DFT results

With SCAN, we obtain for CdK₂GeS₄ (I4̄) a formation enthalpy of -1.0 eV/atom.
Calculations on CdSiBr6 (R-3) with DFT-LDA yield a CBM effective mass of 0.28 mₑ.
With vdW-DF-C09, we obtain for BaIrSiO6 (P312) (+1% uniaxial strain along [11-20]) a density of states within about 0.2 eV of the Fermi energy of 0.663 states/eV per atom, a spin polarization near the Fermi level of 28.24 % and a largest atomic spin magnetic moment of 0.602 μB.
Calculations on L21 InAu₂Zr with SCAN yield a density of states within about 0.2 eV of the Fermi energy of 0.314 states/eV per atom.
Calculations on Ag₃Ni₂La (P6/mmm) with r²SCAN+rVV10 yield a density of states within about 0.2 eV of the Fermi energy of 0.364 states/eV per atom.
With HISS, we obtain for Ag₅Y (F4̄3m) (remark: without LO-TO splitting) a highest phonon wavenumber at q = 0 (without LO–TO splitting) of 242 1/cm.
With DFT-LDA, we obtain for Al₄Ti₂Ta (I4/mmm) a density of states within about 0.2 eV of the Fermi energy of 0.552 states/eV per atom.
With HSE, we obtain for MgPtIn (I4mm) a theoretical band gap of 0.0 eV.